[PBEsol] MnPtPdNi (space group Pmmm), [001], [100] shear strain component = +5.4%: net spin moment = 1.13 Bohr magnetons per atom
[CHGNet 0.3.0 (machine-learned potential)] Mn2FeTe3 (space group R-3c): average volume per atom = 20.7 Å³ per atom
[SCAN] WAl4 (space group I4/m), +2.4% biaxial strain parallel to (100) (remark: doubtful: the cells may differ in a second way, such as a distortion that only some of them made, so their differences needn't come from the stated change): density of states within about 0.2 eV of the Fermi energy = 0.346 states/eV per atom
[PBEsol] BSb, sheet: E_vac − E_VBM = 4.57 eV
[PBE] GaAlAsSb (space group R3m): average volume per atom = 27.1 Å³ per atom
[MS2] TiSi (space group F-43m), at 12 GPa: average volume per atom = 21.1 Å³ per atom
[PBE] HfTiO4 (space group Pnc2), +1.2% biaxial strain parallel to (001): average volume per atom = 11.7 Å³ per atom
[PBE] InGa2PBi2 (space group I-4m2): calculated E_g = 0.00 eV
[PBE] VNi9Al2 (space group P4/mmm): a-axis lattice constant = 3.556 angstrom, c-axis length = 10.61 angstrom
[PBEsol] VAu7 (space group Fm-3m): average volume per atom = 16.8 Å³ per atom
[PET-MAD-S 1.6 (machine-learned potential)] Si2GeSn (space group Pmm2), +1% biaxial strain parallel to (001): frequency of the lowest Γ-point optical mode (negative values denote imaginary frequencies) = 91.62 cm-1
[LDA] SiGe (space group P3m1): second-order elastic constant C33 = 188.2 GPa, second-order elastic constant C44 = 47.18 GPa